First-principles data

crystal, theory, E_strain + E_steric [eV per dimer], ionization energy (IE) [eV]
H₂N–Si–Si–H dimer under −0.5% strain, PBE, 0.06, 4.05